Calculated properties

r2SCAN+U predicts that La₂NiVO₆ [P2₁/c] has an atomic volume of 12.0 Å³/atom.
r2SCAN+U fit to orders gives rhombohedral iron trifluoride [R3̄c] (transition: Néel) a θCW (fit to energies of magnetic configurations) of -566 K, a magnon bandwidth from energy mapping of 55 meV and a magnon velocity from energy mapping of 18.3 km s⁻¹. When FeF3 (R-3c) is measured, the Curie-Weiss temperature is -610 K (rhombohedral, single crystal).
DFT (r2SCAN) predicts that lithium metaborate [P3₁21] has a signed distance to the hull of all other phases (positive above) of 132 meV per atom.
HSEsol predicts that aluminium selenide [Cmc2₁] has a net magnetic moment μ of 0.00 μ_B/atom.
DFT (r2SCAN) gives YScNi₂Si₄ [Pmma] an atomic volume of 15.4 Å³/atom.
hybrid DFT (HSE06) predicts that MnSnF8 [Cmmm] has a theoretical energy gap of 3.23 eV.
DFT-PBE predicts that sodium silanide [R3m] has an atomic volume of 18.5 Å³/atom.
DFT (LDA) gives NaLi₂Cl₃ [P4₂/mnm] (compare: mixture) a theoretical LDA band gap of 5.15 eV.
DFT (r2SCAN) predicts that Gd₃GaN [Pm3̄m] has a K0 of 88 GPa.
DFT (r2SCAN) predicts that Gd₂PtBi [Pm3̄m] has an atomic volume of 25.4 Å³/atom.
r2SCAN+U gives KLa₂FeO₄ [P6̄m2] a calculated density of 4.88 g/cm³ and a signed distance to the hull of all other phases (positive above) of 123 meV per atom.
DFT (r2SCAN) predicts that LaRe₄Al₈ [I4/mmm] has an atomic volume of 16.6 Å³/atom.
r2SCAN+rVV10 predicts that MgAu2O4 [I41/a] has a formation enthalpy of -1.01 eV/atom.
hybrid DFT (HSE06) gives La3Mg2SbO9 [P-3c1] a theoretical direct gap Eg^dir of 5.72 eV.
DFT (r2SCAN) gives KCd₄Bi₃ [R3̄m] an atomic volume of 33.2 Å³/atom.
r2SCAN+rVV10 gives Tl₂PdTe₂ [Pbam] a net magnetic moment μ of 0.00 μ_B/atom.
r2SCANh predicts that Mg₂P₃Br [C2/c] has a theoretical energy gap of 2.53 eV.
DFT-PBE predicts that indium(III) fluoride [Im3̄] (no spin) has a formation enthalpy of -2.49 eV/atom. Experimentally, InF3 (R-3c) has a formation enthalpy of -1189.9 kJ/mol, or -3.0831 eV/atom (298 K).
DFT (r2SCAN) gives K₄BaO₃ [Cm] a net magnetic moment μ of 0.00 μ_B/atom.
r2SCAN+U predicts that Cs₂CrBr₄ [P4/mmm] has a net magnetic moment μ of 0.00 μ_B/atom.
BEEF-vdW predicts that LAH [P2₁/c] (compare: mixture) has an E_f (BEEF-vdW) of -0.164 eV/atom, a BEEF-vdW ensemble standard deviation of the formation energy of 0.160 eV/atom, a ΔE vs. competing-phase mixture (BEEF-vdW) of -6 meV per atom, a spread in the energy relative to the mixture of competing phases of 4 meV per atom and an ensemble fraction with E < E(competing-phase mixture) of 92 %. In experiments on LiAlH4 (monoclinic, P21/c), the formation enthalpy is -117 kJ/mol, or -0.202 eV/atom (298.15 K).
vdW-DF3-opt2 predicts that brucite magnesium dihydroxide [P3̄m1] has an E_exf of 31.5 meV Å⁻².
r2SCAN+U gives ZnMn₃O₄ [P1̄] a net magnetic moment μ of 0.00 μ_B/atom.
DFT (r2SCAN) gives molybdenum trifluoride [Im3̄] a formation enthalpy of -2.56 eV/atom.